Computed values

orthorhombic Mo₂VNbB₄ (space group Amm2, #38) | r2SCAN (remark: metallic, and in good metals electrons carry most of the heat) | bulk over shear modulus: 1.42 | longitudinal sound speed: 8.71 km/s | transverse sound speed: 5.25 km/s | mean sound speed: 5.80 km/s | Debye temperature: 795 K | minimum lattice thermal conductivity: 2.3 W/(m K)
triclinic AuGe₁₂Si₁₆P₃ (space group P1, #1) | r2SCAN | bulk over shear modulus: 1.44 | longitudinal sound speed: 6.42 km/s | transverse sound speed: 3.85 km/s | mean sound speed: 4.26 km/s | Debye temperature: 460 K | minimum lattice thermal conductivity: 1.0 W/(m K)
tetragonal AgY₂Si₂ (space group P4/mbm, #127) | r2SCAN (remark: metallic, and in good metals electrons carry most of the heat) | bulk over shear modulus: 1.60 | longitudinal sound speed: 5.44 km/s | transverse sound speed: 3.18 km/s | mean sound speed: 3.52 km/s | Debye temperature: 381 K | minimum lattice thermal conductivity: 0.87 W/(m K)
hexagonal Zn₄Zr₉O₃ (space group P6₃/mmc, #194) | r2SCAN (remark: metallic, and in good metals electrons carry most of the heat) | bulk over shear modulus: 1.96 | longitudinal sound speed: 5.65 km/s | transverse sound speed: 3.11 km/s | mean sound speed: 3.47 km/s | Debye temperature: 405 K | minimum lattice thermal conductivity: 1.0 W/(m K)